First-principles data

formula & space group & case & method & remark & result \\
\hline
non-crystalline Si$_{3}$N$_{4}$ with 4.3 surface NH$_{2}$ and 4.3 surface NH per square nanometer & - & reaction N-H* + Ru(cymene)(chd) → N-Ru(cymene)(chd·H)* (Ru(cymene)(chd) = (1,3-cyclohexadiene)(p-cymene)ruthenium) at a full inhibitor layer of acetylacetone (enol) (bound by Hacac + NH2* → C5H7O2* + NH3; 3.4 per nm²), less one molecule per cell,, 1.16 nm² cell & optB88-vdW//r2SCAN+rVV10 & not checked against measurements; a higher saddle may lie on the way; a spectator ligand has slipped on or left its metal; from a constrained structure, not a true saddle; its edge-sharing tetrahedra may be unusually reactive; one patch of a glass that a learned potential made; the slab has a lower form & transition-state energy (relative to the separated reactants) 3.62 eV; shift of the transition-state energy by the inhibitor (inhibited less uninhibited surface, each at its best site) 3.33 eV \\
clean W(110) & - & MoCl5 adsorbed on a full inhibitor layer of benzotriazole (bound by benzotriazole → C6H5N3*; 2.0 per nm²), 1.48 nm² cell, gas at 10 Pa & transition-state theory on rev-vdW-DF2//r2SCAN+rVV10 & not checked against measurements; with estimated vibrations & log10 of the equilibrium fractional coverage by the intact molecule, ignoring reactions (400 °C) -1.9 \\
shorted metal-ferroelectric-metal structure of Pca2_1 Hf$_{0.5}$Zr$_{0.5}$O$_{2}$(001) with Pt(111) as top and bottom electrodes & - & 8 cation planes thick, ordered alloy, fcc Pt strained to fit the film, abrupt single-domain model, polarization counted from cubic fluorite & RPBE on r2SCAN+rVV10 geometries & not checked against measurements; the electrode is strained by up to 5.7%; an electrode reconstructed & out-of-plane electric field in the film (negative if it opposes the polarization) 0.7 MV/cm \\
Cl at the symmetric [1$\bar{1}$00] tilt grain boundary with (11$\bar{2}$1) boundary plane in hcp Ru & - & one solute atom per 0.84 nm² & DFT (r2SCAN) & this method missed its lab check & segregation energy from a substitutional site in bulk Ru (negative if bound) (most stable site) -1.13 eV \\
MgO & Fm-3m & interstitial Fe & DD-RSH-CAM & a lower state may be missing; this method missed its lab check & highest stable charge 3 e; lowest stable charge -1 e \\
initially bare C-type (bixbyite) In$_{2}$O$_{3}$(111) after 2-for-1 substitution of Br for O at 5.1 O sites per square nanometer & - & reaction O(surface) + Br2(g) → 2 Br(surface) + 1/2 O2(g), 1.78 nm² cell & rev-vdW-DF2//r2SCAN+rVV10 & not checked against measurements; a rebuilt layer, which a real surface needn't reach & mean reaction energy (from zero up to this coverage) -0.38 eV \\
HfZrO4 & Pc & F on O's site next to interstitial H, polar orthorhombic phase, Hf and Zr in alternate (001) planes, charge +1, spin 1/2, on the O site with 1 Hf and 2 Zr at a mean 2.11 Å, about C1 symmetry, nucleus: Zr with 6 O at 2.10 to 2.40 Å and 1 F at 2.20 Å, with the most spin & r2SCAN on HSE06 geometries & not checked against measurements; this charge is never the stable one & quadrupole coupling eQVzz/h of ⁹¹Zr 20.1 MHz \\
clean TiN (100) facet & - & reaction Ru(dmbd)(CO)3 → Ru(CO)3* + dmbd* (Ru(dmbd)(CO)3 = tricarbonyl(2,3-dimethylbutadiene)ruthenium) at a full inhibitor layer of acetic acid (bound by AcOH → C2H3O2* + ½ H2; 5.6 per nm²), 1.78 nm² cell, gas at 10 Pa & transition-state theory on rev-vdW-DF2//r2SCAN+rVV10 & not checked against measurements; from a constrained structure, not a true saddle; its electronic state is in doubt; the final products' energy is unknown; with estimated vibrations & log10 of the net rate per site in s⁻¹, ignoring competing reactions (150 °C) -53.2; log10 of the net rate per site in s⁻¹, ignoring competing reactions (250 °C) -43.7; log10 of the net rate per site in s⁻¹, ignoring competing reactions (350 °C) -37.2 \\
gas-phase ligand exchange between SiCl$_{4}$ and SiH$_{4}$ to form SiHCl$_{3}$ and SiH$_{3}$Cl & - & - & ωB97X-D3(BJ) & - & activation entropy at 298 K and 1 bar (from separated reactants, singlet path) -125.9 J/(mol K); zero-point contribution to the activation enthalpy (from separated reactants, singlet path) 7.3 kJ/mol \\
Si(100)-(2×1), with one H on each dimer atom & - & band of the symmetric Si-C stretch of CH3 bonded to Si (one mode per cell) at the reacting site after the step Si-H* + SiMe3(NMe2) → Si-SiMe3* + HNMe2, 1.2 nm² cell & DFT (PBEsol) & not checked against measurements; the product may have lower forms & infrared intensity (per cell, field normal to the surface) 3.9 km/mol \\
BC_ad → B_ad + C$_{ad}$ on RuAl(100) (Al termination) & - & - & harmonic transition-state theory on optB88-vdW//rev-vdW-DF2 & the same calculation in rev-vdW-DF2 missed its lab check on barriers & log10 of the forward rate constant in s⁻¹ (200 °C) -10.0; log10 of the forward rate constant in s⁻¹ (300 °C) -6.0; log10 of the forward rate constant in s⁻¹ (400 °C) -3.2; log10 of the backward rate constant in s⁻¹ (300 °C, per site at unit coverages) 7.0 \\
amorphous HfO2 with 6.7 OH per nm² & - & reaction O-H* + Hf(NEtMe)4 → O-Hf(NEtMe)3* + HNEtMe (Hf(NEtMe)4 = tetrakis(ethylmethylamido)hafnium) at a full inhibitor layer of acetylacetone (enol) (bound by Hacac + OH* → C5H7O2* + H2O; 3.3 per nm²), 1.19 nm² cell & optB88-vdW//r2SCAN+rVV10 & not checked against measurements; a surface atom is drawn up, over an unknown barrier; an unconfirmed saddle; one patch of a glass that a learned potential made & transition-state energy (relative to the separated reactants) 0.90 eV; shift of the transition-state energy by the inhibitor (inhibited less uninhibited surface, each at its best site) 3.08 eV \\
Ta at the Σ3 (112)[1-10] symmetric tilt grain boundary in bcc Mo & - & one solute atom per 0.73 nm² & DFT (PBEsol) & only its sign in r2SCAN was checked against measurements & Rice-Wang change in the work of separation per solute atom (negative if embrittling) (solute at its most stable site on either fracture surface) -0.03 eV \\
clean NiSi(010) slab (Miller indices referred to the Pnma cell with b shortest) & - & Cl atom (in BCl2; bonded to B, and to Ni of the surface) of reacted BCl3 (split into BCl2 (on Ni and Si) and Cl (on Si)), coverage 0.89 per nm² & r2SCAN+rVV10 & the thin slab distorts; the surface is metastable, as it has a lower form; other products may be lower & bond length Cl-B 1.90 Å; bond length Cl-Ni (to the surface) 2.40 Å; height above the adsorbate-free surface's top heavy atom 2.2 Å \\
In2Bi & P63/mmc & r2SCAN structure & DFT (r2SCAN) & without dispersion, so weakly bound layers or chains may lie too far apart & product ρλ of resistivity and mean free path (constant mean free path, along a) 13.8 ×10⁻¹⁶ Ω m²; product ρλ of resistivity and mean free path (constant mean free path, along c) 13.3 ×10⁻¹⁶ Ω m²; product ρλ of resistivity and mean free path (constant mean free path, from the conductivity's mean over directions) 13.6 ×10⁻¹⁶ Ω m² \\
Au3Cd5 & I4/mcm & r2SCAN structure & hybrid DFT (HSE06) & - & ballistic conductance per area (across the (001) plane) 0.339 ×10¹⁵ S/m²; ballistic conductance per area (across the (100) plane) 0.319 ×10¹⁵ S/m²; ballistic conductance per area (across the (110) plane) 0.292 ×10¹⁵ S/m²; ballistic conductance per area (across the (101) plane) 0.325 ×10¹⁵ S/m²; ballistic conductance per area (across the (111) plane) 0.323 ×10¹⁵ S/m² \\
Al3Sc & Pm-3m & free-standing 1.89 nm thick (111) film, 8 atomic layers, with 3.5 H atoms/nm² adsorbed in an ordered layer on the top face, 300 K, current along [10-1], by projection on atomic spheres & DFT (r2SCAN) & - & share of the ballistic conductance (layer 6 from the top, Al/Sc) 10.7 %; share of the ballistic conductance (layer 7 from the top, Al/Sc) 14.8 %; share of the ballistic conductance (layer 8 from the top, Al/Sc) 16.5 % \\
hydroxylated anatase TiO$_{2}$(001) surface (4.7 terminal OH/nm²) & - & surface O atom (bonded to 2 Ti, and to Ti of the adsorbate; 0.9 Å below the adsorbate-free surface's top heavy atom) beside the adsorbed product of the step O-H* + TiCl4 → O-TiCl3* + HCl, coverage 0.78 per nm² & HSE06 ΔSCF on r2SCAN+rVV10 geometries & its lab check passed, but had no case like this; the real surface's full reconstruction is left out; the product may have lower forms & core-level O 1s binding energy (from the vacuum level of the adsorbate-free surface, calibrated to one measured line) 535.77 eV; core-level O 1s binding-energy shift (relative to the substrate's own line) 0.01 eV \\
absorbed moisture (a single H2O, molecular or as two -OH groups) in InGaZnO$_{4}$ quenched to the amorphous state at 270 K/ps & - & charge 0, as two hydroxyls, with O bonded to Ga at 2.04 Å, In at 2.15 Å, In at 2.27 Å, and O bonded to Zn at 2.00 Å, In at 2.22 Å, In at 2.35 Å & DFT (r2SCAN) & a learned potential made the glass & highest harmonic wavenumber of the defect's atoms, with the host held 2870 cm-1; mean Bader charge of that O -1.30 e \\
gas-phase reaction SiMe3(NEt2) → SiMe3(NHEt) + C2H4 & - & - & transition-state theory on r2SCAN-D4//PBE0-D3(BJ) & not checked against measurements & log10 of the high-pressure rate constant in s⁻¹ (200 °C) -16.7; log10 of the high-pressure rate constant in s⁻¹ (300 °C) -11.5; log10 of the high-pressure rate constant in s⁻¹ (400 °C) -7.8 \\
quartz (SiO$_{2}$) & P3$_{2}$21 & point defect $\mathrm{C_{i}}$, in its lowest form at each charge & DFT (r2SCAN) & not checked against measurements & transition level above valence band (0/-1) 4.71 eV; pressure coefficient of the transition level's height above the valence band (0/-1) -62 meV/GPa; pressure coefficient of the transition level's depth below the conduction band (0/-1) 155 meV/GPa \\
alpha-AlF$_{3}$ & R$\bar{3}$c & point defect $\mathrm{Co_{i}}$ & hybrid DFT (HSE06) & a lower state may be missing; the carriers may be the host's own; a charge may not be stable; the guest may have taken a host atom's site; this method missed its lab check & highest stable charge 3 e \\
pair of neutral K and Cr atoms in vacuum & - & lowest electronic state found, head-on collision, by centre-of-mass energy & scalar-relativistic PBE0 & not checked against measurements & distance of closest approach (at 1 eV) 2.183 Å; distance of closest approach (at 3 eV) 1.876 Å; distance of closest approach (at 10 eV) 1.530 Å; distance of closest approach (at 30 eV) 1.237 Å; distance of closest approach (at 100 eV) 0.932 Å; distance of closest approach (at 300 eV) 0.703 Å \\
fluorosilicate glass (SiOF) with 7 atomic percent fluorine (model composition Si$_{36}$F$_{8}$O$_{68}$) & - & reaction Si-F + HBr → Si-Br + HF of one molecule with one Si-F bond, at one 1.58 Å bond picked for a low transition state, with the attacked Si bonded to 1 F and 3 O, and the leaving F to 1 Si & r2SCAN on r2SCAN+rVV10 geometries & not checked against measurements; the glass is a bond-switching model & energy of the molecule beside the bond before it reacts (relative to the free gas and the empty glass) -0.19 eV \\
brookite (TiO$_{2}$)_8 cell with 1 O missing and 2 Er occupying Ti positions & - & lowest arrangement found, stress-free & DFT (LDA) & the same calculation in r2SCAN+rVV10 missed its lab check; the brookite cell is partly reconstructed; these methods wrongly put other TiO2 phases below rutile; the brookite cell's phonons weren't tested & energy relative to the rutile phase -174.0 meV per formula unit \\
Ag & Fm-3m & Mn on Ag's site & DFT (PBEsol) & this method missed its lab check & isotropic principal value of the elastic dipole (positive if it expands the crystal) -1.2 eV \\
orthorhombic TaCoSi & Pnma & r2SCAN structure, axes b < a < c & DFT (PBEsol) & - & ballistic conductance per area (across the (111) plane) 0.146 ×10¹⁵ S/m² \\
decomposition of surface-bound CH$_{3}$N(CH)CH$_{3}$ to surface-bound CH$_{3}$N(C)CH$_{3}$ and hydrogen adatom on Cu(111) & - & - & RPBE//rev-vdW-DF2 & not checked against measurements & reaction energy (each species adsorbed separately) 0.00 eV \\
gas-phase dissociative ionization e⁻ + AlH2(NEtMe) → AlH(NEtMe) + H⁺ + 2 e⁻ & - & - & ωB97M-V//ωB97X-D3(BJ) & not checked against measurements & thermochemical threshold energy at 0 K 17.19 eV \\
reaction Ni(cyclo[CCHCHCHCH])(Cp)* → Ni(Cp)* + cyclo[CCHCHCHCH]* on Ni(111) & - & - & r2SCAN+rVV10//rev-vdW-DF2 & the same calculation in rev-vdW-DF2 missed its lab check; no saddle, and the path may rise further; the top lies below the separated reactants or products & energy of the proposed path's top above the adsorbed reactant 0.86 eV \\
wurtzite GaN & P63mc & interstitial Rh, net spin 1 μB at charge +2 and 2 μB at charge +1 & HISS & such values missed their lab check & vertical emission energy if radiative (electron capture at charge +2) 1.38 eV; vertical photoionization energy (electron release from charge +1) 3.23 eV; vertical emission energy if radiative (hole capture at charge +1) 0.83 eV; vertical photoionization energy (hole release from charge +2) 2.67 eV \\
hydroxylated rutile SnO2(110), with 4.7 terminal OH and 4.7 bridging OH per nm², after adsorbing 4.7 HCl per nm² & - & reaction HCl(g) → HCl(surface, split or whole), 1.29 nm² cell & HSE06//r2SCAN+rVV10 & not checked against measurements; sensitive to the slab's thickness & mean reaction energy (from zero up to this coverage) -0.90 eV; mean reaction energy (from 3.1 per nm² up to this coverage) -0.86 eV \\